Simulation summary

With DFT (r2SCAN), we obtain for Y3Sc2Ag3 (Immm) an atomic volume of 24 Å³/atom.
Calculations on LuTl2KF6 (I4/m) with DFT (r2SCAN) yield an atomic volume of 19 Å³/atom.
Calculations on RuScY (P-62m) with DFT (r2SCAN) yield an atomic volume of 21 Å³/atom.
Calculations on BiMn4Se8 (R-3m) with r²SCAN+rVV10 yield an atomic volume of 24 Å³/atom.
Calculations on Br2F5 (P-1) with r²SCAN+rVV10 yield an atomic volume of 17 Å³/atom.
With r²SCAN+rVV10, we obtain for Au2InSnBi (C2/m) an atomic volume of 25 Å³/atom.
Calculations on SrCoIn5 (P4/mmm) with DFT (r2SCAN) yield an atomic volume of 24 Å³/atom.
Calculations on Cu5IrZr6 (Cmmm) with DFT (r2SCAN) yield an atomic volume of 17 Å³/atom.
With DFT (r2SCAN), we obtain for CuPt15Cr4 (P4/mmm) an atomic volume of 15 Å³/atom.
Calculations on Zn4La2GeSi3 (P-4m2) with DFT (r2SCAN) yield an atomic volume of 19 Å³/atom.
With DFT (r2SCAN), we obtain for TmSmS3 (Pnma) an atomic volume of 22 Å³/atom.
With DFT (r2SCAN), we obtain for Ag3Ti4 (I4/mmm) an atomic volume of 17 Å³/atom.
Calculations on Sc6RuIn3 (P21/m) with DFT (r2SCAN) yield an atomic volume of 22 Å³/atom.
Calculations on PuAgNaI6 (P312) with r²SCAN+rVV10 yield an atomic volume of 38 Å³/atom.
With DFT (r2SCAN), we obtain for Sc3Zr3RuTe2 (P-62m) an atomic volume of 22 Å³/atom.
Calculations on ZrCu4Au (F-43m) with DFT (r2SCAN) yield an atomic volume of 14 Å³/atom.